DFT results

Task: estimate the HSE06 hybrid DFT result for substitutional Sn on the B site in Al<sub>7</sub>BN<sub>8</sub> (No. 8) (ordered phase of the alloy) (remark: the host's gap may be too narrow; this method missed its lab check).
Answer: transition level above valence band (+1/-1) 3.76 eV and transition level below conduction band (+1/-1) 1.29 eV

Q: What does HSEsol give for substitutional S on the O site in monoclinic ZrO<sub>2</sub> (minimum-energy configuration at every charge state) (remark: not checked against measurements)?
A: The transition level above valence band (0/-1) is 5.13 eV, the pressure coefficient of the transition level's height above the valence band (0/-1) is 27 meV/GPa and the pressure coefficient of the transition level's depth below the conduction band (0/-1) is -20 meV/GPa.

Q: What does r2SCAN+rVV10+SOC give for P_Se in a puckered GeSe single layer without substrate (remark: such values missed their lab check)?
A: The transition level above valence band (0/-1) is 0.52 eV, the transition level below conduction band (0/-1) is 1.04 eV and the transition level relative to the vacuum level (0/-1) is -4.45 eV.

Task: estimate the HSE06 hybrid DFT result for O interstitial in an amorphous In-Zn mixed oxide (In:Zn = 1:2 by moles of metal) (average over sites) (remark: a learned potential made the glass; not checked against measurements, and a related check on crystals missed).
Answer: transition level above valence band (0/-2) 1.40 eV

Task: estimate the HSE06 hybrid DFT result for Ru at an interstitial site in 4H-SiC (minimum-energy configuration at every charge state) (remark: not checked against measurements).
Answer: transition level above valence band (+2/+1) 2.09 eV, pressure coefficient of the transition level's height above the valence band (+2/+1) 12 meV/GPa and pressure coefficient of the transition level's depth below the conduction band (+2/+1) -10 meV/GPa

Task: estimate the DD-r2SCAN result for substitutional Co on the Zn site in B4 ZnO (minimum-energy configuration at every charge state) (remark: not checked against measurements).
Answer: transition level above valence band (+1/0) 1.44 eV, pressure coefficient of the transition level's height above the valence band (+1/0) -4 meV/GPa and pressure coefficient of the transition level's depth below the conduction band (+1/0) 19 meV/GPa

Q: What does HSE06 hybrid DFT give for substitutional Pd in diamond cubic Si (No. 227) (remark: less sure for a partly filled d or f shell)?
A: The transition level above valence band (0/-1) is 0.89 eV and the transition level below conduction band (0/-1) is 0.26 eV.
Experiment gives Si (Fd-3m) a defect level above the valence band of 0.34 eV (for Pd, acceptor) and a defect level below the conduction band of 0.23 eV (for Pd, acceptor, substitutional).

Task: estimate the rev-vdW-DF2 result for isolated bismuth adatom on an unsupported phosphorene monolayer (remark: such values missed their lab check).
Answer: transition level above valence band (+1/0) 0.27 eV, transition level below conduction band (+1/0) 0.51 eV, transition level relative to the vacuum level (+1/0) -4.89 eV, transition level above valence band (0/-1) 1.01 eV, transition level below conduction band (0/-1) -0.23 eV and transition level relative to the vacuum level (0/-1) -4.15 eV